Calculations on the oxidative addition RhCl3(g) + HBr(g) → RhHBrCl3(g) with PBE0-D3(BJ)//ωB97X-D3(BJ) (remark: the same calculation in ωB97M-V missed its lab check on activation energies; a ground state's spin is unsure) yield an enthalpy barrier at 298 K with respect to the free reactants on the triplet potential energy surface of 45.8 kJ mol⁻¹. Calculations on a Zn atom (with a share of the trapped electrons; neighbours O at 2.07, 2.12 and 2.15 Å; nearest metal Ga at 2.34 Å; 3.4 Å from the defect) at interstitial H (charge -1; as a hydroxyl; nearest metals Ga at 2.3 Å, Zn at 2.5 Å, Ga at 2.5 Å, Ga at 2.8 Å and Zn at 3.0 Å) in amorphous In-Ga-Zn oxide (In:Ga:Zn = 1:1:2) with r2SCAN meta-GGA (remark: such values missed their lab check; a learned potential made the glass; metals trap two of the electrons, and in HSE06 such forms are almost never as stable as charge +1; includes a lasting rearrangement of the glass; the sign means little, as η is near 1) yield a ⁶⁷Zn quadrupole coupling constant (C_Q) of 28.2 MHz and an electric field gradient asymmetry parameter of 0.86. Calculations on the gas-phase dissociative electron attachment e⁻ + Hf(CF3)(NMe2)3 → Hf(NMe2)3 + CF3⁻ with B2GP-PLYP-D3(BJ)//ωB97X-D3(BJ) (remark: not checked against measurements) yield a 0 K thermochemical limit for the reaction of 2.12 eV. With HSE06+D3(BJ), we obtain for a Se vacancy with added NH near the interface of amorphous HfO2 on monolayer WSe2 (1.6 Å from interface 1 in monolayer WSe$_{2}$) (remark: one site in one model) a total spin magnetization in charge state 0 of 0.00 Bohr magnetons.